Calculated properties

crystal, functional, remark, activation barrier from the adsorbed reactant [eV]
dissociation step *MoH(CO)₂ → *MoH(CO) + *CO on the (110) facet of Mo, rev-vdW-DF2, this method missed its lab check, 0.49